crystal & symmetry & method & cell volume per atom [Å³ per atom] \\
\hline
Li2RhF7 & P4_2/m & r²SCAN & 16 \\
CsBa7Ge3Bi & Pm & r²SCAN+rVV10 & 40 \\
K2Be5C3N8 & P1 & r²SCAN+rVV10 & 14 \\
NaNiHF2 & P4/mmm & r²SCAN+rVV10 & 10 \\